DFT results

Q: What does r2SCAN+rVV10 give for the reaction Si-Si + HCl → Si-Cl + H-Si of one molecule with one Si-Si bond in hydrogenated amorphous silicon carbide (SiC:H) with 42% H (modelled as Si40C44H60) (at one 2.49 Å bond picked for a low product, with the attacked Si bonded to 1 H, 2 C and 1 Si, and the leaving Si to 3 C and 1 Si at angles of 98°, 107° and 135° to the bond) (remark: the glass is a bond-switching model; the highest of 3 saddles)?
A: The transition-state ΔZPE with respect to the free molecule and the bare glass is -0.03 eV.

Q: What does r2SCAN+rVV10 give for the reaction P-O + HF → P-F + H-O of one molecule with one P-O bond in borophosphosilicate glass with a 3:2:14 molar ratio of boron to phosphorus to silicon (model composition Si$_{28}$B$_{6}$P$_{4}$O$_{75}$) (at one 1.57 Å bond picked for a low transition state and for a low product, with the attacked P bonded to 4 O, and the leaving O to 1 P and 1 Si at an angle of 151° to the bond) (remark: the glass is a bond-switching model; other bonds change too; the highest of 2 saddles; the H passes by way of another atom; a higher saddle may lie on the way)?
A: The transition-state ΔZPE with respect to the free molecule and the bare glass is 0.05 eV.

Task: estimate the r2SCAN+rVV10 result for the reaction O-Mo(NtBu)2(NMe2)* + H → O-Mo(NtBu)2* + HNMe2 (ligand's removal by a hydrogen atom; following O-H* + Mo(NtBu)2(NMe2)2 → O-Mo(NtBu)2(NMe2)* + HNMe2; the grafted Mo is bonded to one O of the surface) on hydroxylated (101) surface of α-cristobalite SiO$_{2}$, 4.9 OH nm⁻², all single silanols (1.63 nm² cell).
Answer: ΔZPE of the transition state relative to the separated reactants 0.15 eV and zero-point vibrational energy (ZPVE) correction to the reaction energy between separated reactants and separated products 0.26 eV

Task: estimate the r2SCAN+rVV10 result for the ligand transfer O* + BBr3 → O-BBr2* + Br*, which hands Br to a top Mo atom (originally bonded to 6 O) on MoO$_{3}$(010) (α phase, bare surface) (1.29 nm² cell) (remark: the saddle covers only a later part of the step; the slab may be too thin).
Answer: zero-point correction to the apparent activation barrier, measured from the separated reactants 0.01 eV

Q: What does r2SCAN+rVV10 give for the reaction Si-N + HBr → Si-Br + H-N of one molecule with one Si-N bond in Si$_{36}$N$_{22}$C$_{28}$H$_{54}$ model of a-SiCN:H at 39 at% H (at one 1.77 Å bond picked as typical, with the attacked Si bonded to 1 N and 3 C, and the leaving N to 3 Si at angles of 113° and 119° to the bond) (remark: the glass is a bond-switching model; the highest of 2 saddles; rough, as the saddle's unstable mode wasn't resolved)?
A: The transition-state ΔZPE with respect to the free molecule and the bare glass is 0.13 eV.

Task: estimate the r2SCAN+rVV10 result for the reaction Si-O + HCl → Si-Cl + H-O of one molecule with one Si-O bond in organosilicate glass (SiCOH) with CH3/Si = 1 (Si$_{22}$C$_{22}$O$_{33}$H$_{66}$ model) (at one 1.63 Å bond picked as typical, with the attacked Si bonded to 3 O and 1 C, and the leaving O to 2 Si at an angle of 133° to the bond) (remark: the glass is a bond-switching model; rough, as the saddle's unstable mode wasn't resolved).
Answer: transition-state ΔZPE with respect to the free molecule and the bare glass 0.11 eV

Task: estimate the r2SCAN+rVV10 result for the reaction Ti-O + NH3 → Ti-NH2 + H-O of one molecule with one Ti-O bond in glassy TiO$_{2}$ (at one 2.02 Å bond picked as typical, with the attacked Ti bonded to 6 O, and the leaving O to 3 Ti at angles of 109° and 129° to the bond) (remark: a learned potential made the glass; other bonds change too; rough, as the saddle's unstable mode wasn't resolved; the attacked bond doesn't fully break).
Answer: transition-state ΔZPE with respect to the free molecule and the bare glass 0.04 eV

Task: estimate the r2SCAN+rVV10 result for the reaction N-H* + HfBr4 → N-HfBr3* + HBr (first ligand exchange) on β-Si$_{3}$N$_{4}$(0001) surface with 6.0 NH$_{2}$/nm² and 6.0 NH/nm² (1.50 nm² cell).
Answer: ΔZPE of the transition state relative to the separated reactants 0.00 eV and zero-point vibrational energy (ZPVE) correction to the reaction energy between separated reactants and separated products -0.17 eV

Q: What does r2SCAN+rVV10 give for the reaction Si-Si + NH3 → Si-NH2 + H-Si of one molecule with one Si-Si bond in a-Si:H with C_H = 10 at.% (simulation cell: H$_{12}$Si$_{108}$) (at one 2.49 Å bond picked for a low transition state, with the attacked Si bonded to 4 Si, and the leaving Si to 4 Si at angles of 82°, 111° and 132° to the bond) (remark: a learned potential made the glass; some cells of the glass have a lower form; the highest of 2 saddles)?
A: The transition-state ΔZPE with respect to the free molecule and the bare glass is -0.10 eV.

Task: estimate the r2SCAN+rVV10 result for the reaction Hf-O + H2 → Hf-H + H-O of one molecule with one Hf-O bond in glassy HfSiO$_{4}$ (at one 2.07 Å bond picked as typical, with the attacked Hf bonded to 6 O, and the leaving O to 1 Si and 2 Hf at angles of 100° and 141° to the bond) (remark: a learned potential made the glass; rough, as the saddle's unstable mode wasn't resolved; the attacked bond doesn't fully break).
Answer: transition-state ΔZPE with respect to the free molecule and the bare glass 0.22 eV

Q: What does r2SCAN+rVV10 give for the etch step (*Si)SiI3 + I(g) → *Si• + SiI4(g) (I• breaking the last Si-Si back bond) on Si(111) terminated with one H per outermost Si atom (1.15 nm² cell) (remark: its electronic state is in doubt; without the halogen atom's spin-orbit coupling)?
A: The zero-point correction to the apparent activation barrier, measured from the separated reactants is -0.03 eV.

Q: What does r2SCAN+rVV10 give for the reaction Hf-N + H2O → Hf-OH + H-N of one molecule with one Hf-N bond in glassy Hf$_{2}$Si$_{2}$O$_{5}$N$_{2}$ (at one 2.08 Å bond picked for a low transition state and for a low product, with the attacked Hf bonded to 3 N and 2 O, and the leaving N to 1 Si and 2 Hf at angles of 97° and 117° to the bond) (remark: a learned potential made the glass; other bonds change too; the attacked bond doesn't fully break)?
A: The transition-state ΔZPE with respect to the free molecule and the bare glass is -0.01 eV and the ΔZPE of reaction (vs. free molecule + bare glass) is 0.12 eV.

Q: What does r2SCAN+rVV10 give for the reaction C6H17N2Si* + H2O → SiMe2(NMe2)2 + OH* at a full inhibitor layer of bis(dimethylamino)dimethylsilane (bound by SiMe2(NMe2)2 → SiC6H17N2* + ½ H2; 0.7 per nm²) on clean (0001) facet of Co (1.47 nm² cell)?
A: The ZPE(TS) − ZPE(separated reactants) is -0.04 eV.

Q: What does r2SCAN+rVV10 give for the reaction Hf-O + H2 → Hf-H + H-O of one molecule with one Hf-O bond in amorphous HfO2 (at one 1.92 Å bond picked for a low transition state, with the attacked Hf bonded to 7 O, and the leaving O to 2 Hf at an angle of 113° to the bond) (remark: a learned potential made the glass; other bonds change too; the attacked bond doesn't fully break; a higher saddle may lie on the way)?
A: The transition-state ΔZPE with respect to the free molecule and the bare glass is 0.11 eV.

Task: estimate the r2SCAN+rVV10 result for the reaction Si-O + H2O → Si-OH + H-O of one molecule with one Si-O bond in amorphous Na2Si2O5 (at one 1.67 Å bond picked for a low product, with the attacked Si bonded to 4 O, and the leaving O to 2 Si and 1 Na at angles of 92° and 150° to the bond) (remark: a learned potential made the glass; other bonds change too; rough, as the saddle's unstable mode wasn't resolved).
Answer: transition-state ΔZPE with respect to the free molecule and the bare glass 0.03 eV

Q: What does r2SCAN+rVV10 give for the reaction Si-N + HF → Si-F + H-N of one molecule with one Si-N bond in hydrogenated amorphous silicon carbonitride (SiCN:H) with 21% H (modelled as Si46N32C26H28) (at one 1.73 Å bond picked as typical, with the attacked Si bonded to 2 N and 2 C, and the leaving N to 3 Si at angles of 121° and 122° to the bond) (remark: the glass is a bond-switching model; this glass's gap and easiest reactions may be those of defects; the highest of 2 saddles; rough, as the saddle's unstable mode wasn't resolved; the attacked bond doesn't fully break)?
A: The transition-state ΔZPE with respect to the free molecule and the bare glass is 0.09 eV.